Mg3CdZn4Te8 (P3m1) was studied in PBEsol, where its formation energy equals -0.54 eV atom⁻¹.
TaCu (Pnma) was studied in r2SCAN, where its formation energy equals 0.18 eV atom⁻¹.